Calculated properties

We ran PBEsol on rescaled r2SCAN geometries on an excess fluorine atom in a-TaN (in one cell, at the highest saddle of the easiest endless path, with nearby atoms Ta 2.10, Ta 2.10, Ta 2.20, Ta 2.32 Å away, without zero-point energy) (remark: not checked against measurements; an unconverged hop may be higher; for H in metallic glasses such barriers are mostly above the measured ones; a learned potential made the glass) and found that its overall activation barrier per atom for permeation from F2 in the gas phase is -0.68 eV and its diffusion barrier is 2.81 eV.
When Cp-covered Ru(10-11) (A = 1.59 nm²) is calculated with RPBE//rev-vdW-DF2 (remark: not checked against measurements; at best metastable in rev-vdW-DF2; a forced packing, past saturation), the E_f per adsorbate at 5.0 nm⁻² (average, referenced to CH4(g) and H2(g)) is 7.39 eV.
We ran HSE06+D3(BJ) on an S vacancy with added 2 F near the interface of amorphous SiO2 on monolayer MoS2 (at a depth of 1.5 Å in single-layer MoS2 from interface 1) (remark: one site in one model) and found that its net magnetic moment (spin only) in charge state +1 is 1 μ_B and its largest local magnetic moment by Hirshfeld analysis, on S, charge state +1 is 0.28 μ_B.
We ran rev-vdW-DF2 on the reaction HCHO* → CH2* + O* on Si-terminated IrSi(011) (axes b < a < c) (remark: this method missed its lab check) and found that its activation barrier relative to the adsorbed reactant is 1.20 eV and its transition-state energy relative to the gas-phase reactant is -0.65 eV.